With r2SCAN, we obtain for TiMoC$_2$ (P-6m2) a density of 6.85 g/cm³, a cohesive energy of 6.82 eV/atom and a states at Fermi level of 0.159 per eV per atom.